First-principles data

- WSiC2 (P-4m2): DFT-PBE (remark: doubtful: the cell and its end members may not have kept one structure) energy of mixing ΔE_mix (reference states: SiC and WC, both in space group F-43m) 320.9 meV/atom